Computed values

Calculations on a surface Zn atom (bonded to 2 F and O, and to F of the adsorbate; 1.2 Å below the adsorbate-free surface's top heavy atom; one of 2 alike) beside reacted ClF3 (split into ClF2 (on O and Zn) and F (on Zn)) on fluorinated wurtzite-phase ZnO(10-10) carrying 11.9 F/nm² (surface coverage 0.75 nm⁻²) with r2SCAN ΔSCF on r2SCAN+rVV10 geometries (remark: its lab check passed, but had no case like this; the surface is metastable, as it has a lower form; other products may be lower) yield a core-level Zn 2p3/2 binding-energy shift (relative to the substrate's own line) of 0.69 eV, an initial-state part of the Zn 2p3/2 shift (relative to the substrate's own line) of -0.13 eV and a final-state (screening) part of the Zn 2p3/2 shift (relative to the substrate's own line) of 0.82 eV.